Simulation summary

Ca₃Y₃As₂PS₃ (Cm, no. 8)
functional: AM05
remark: doubtful: it includes the strain energy of another functional's geometry
mixing enthalpy with respect to R3m CaYAsS and R3m CaYPS: 1.098 meV/atom